First-principles data

When an O atom (bonded to 3 In; to 3 In and 1 Ga without the defect; 2.77 Å from the defect) at an O vacancy holding one H (charge +1; as H on metal; the missing O was bonded to 4 In; nearest metals In at 2.1 Å, In at 2.2 Å, In at 2.6 Å, In at 2.6 Å and In at 3.7 Å) in amorphous In-Ga-Zn oxide (In:Ga:Zn = 3:1:1) is calculated with LAK on r²SCAN geometries (remark: such values missed their lab check; a learned potential made the glass), the nuclear quadrupole coupling constant C_Q of ¹⁷O is 4.01 MHz.
We ran LAK on r²SCAN geometries on an O atom (bonded to 3 Ga; 2.63 Å from the defect) at interstitial H (charge -1; as H on metal; nearest metals Ga at 1.5 Å, In at 2.5 Å, Ga at 2.6 Å, Ga at 3.1 Å and In at 3.4 Å) in a-InGaO (In:Ga = 2:1) (remark: such values missed their lab check; a learned potential made the glass; usually not the lowest form at this charge; includes a lasting rearrangement of the glass) and found that its nuclear quadrupole coupling constant C_Q of ¹⁷O is 5.13 MHz.
We ran LAK on r²SCAN geometries on an O atom (bonded to 2 Ga and 1 Zn; 3.13 Å from the defect) at an O vacancy holding one H (charge -1; as H on metal; the missing O was bonded to 1 Ga and 3 Zn; nearest metals Zn at 1.7 Å, Ga at 1.8 Å, Zn at 2.1 Å, Zn at 2.1 Å and Ga at 3.4 Å) in amorphous In-Ga-Zn oxide (In:Ga:Zn = 1:3:6) (remark: such values missed their lab check; a learned potential made the glass; it may ionize in a larger cell; metals trap two of the electrons, and in HSE06 such forms are almost never as stable as charge +1) and found that its nuclear quadrupole coupling constant C_Q of ¹⁷O is 4.73 MHz.
When an O atom (bonded to 2 Ga and 1 Zn; to 2 Ga and 2 Zn without the defect; 3.32 Å from the defect) at interstitial H (charge -1; as H on metal; nearest metals Zn at 1.7 Å, Zn at 1.7 Å, Ga at 3.1 Å, Ga at 3.2 Å and Ga at 3.4 Å) in a-GaZnO (Ga:Zn = 1:1) is calculated with r2SCAN (remark: such values missed their lab check; a learned potential made the glass; usually not the lowest form at this charge), the nuclear quadrupole coupling constant C_Q of ¹⁷O is 3.51 MHz and the quadrupole asymmetry parameter η is 0.56.